Computed values

At the VASP (HSE06, coarse mesh) level, GaSb at +1.3% strain shows a log10 of the direct electron Auger coefficient Cn of -28.67 cm⁶/s and a height of the lowest X or L valley of 0.258 eV. According to golden rule with model ε(q) on k·p from HSE with spin-orbit coupling, exact exchange interpolated by composition, the InSb system at a strain level of −2 percent has a log10 of the direct electron Auger coefficient Cn of -26.31 cm⁶/s and a log10 of the direct hole Auger coefficient Cp of -25.95 cm⁶/s.